Computed values

Compound	Space group	Functional	Result
Pd$_{2}$ZrSn	Fm-3m	GGA-PBE	formation energy -0.73 eV per atom
Ba2ThP2S	P-3m1	r²SCAN+rVV10	bulk modulus 62 GPa
Rb$_{3}$TaTe$_{4}$	Cmc2$_{1}$	GGA-PBE	volume 45.4 Å³ per atom
Rh2TiSn	Fm-3m	r²SCAN	formation energy -0.70 eV per atom
RbCaAs	P6$_{3}$/mmc	r²SCAN	density 3.13 g/cm³; cohesive energy 2.73 eV/atom
TiCrH4	P4/mmm	r²SCAN	density 4.13 g/cm³; energy above competing phases 0 meV/atom; cohesive energy 3.20 eV/atom; states at Fermi level 0.24 per eV per atom
cryolite (sodium aluminum hexafluoride)	-	HSE	calculated least direct gap 9.27 eV
Re3Se2Br5	R3	r²SCAN+rVV10	formation energy -0.47 eV per atom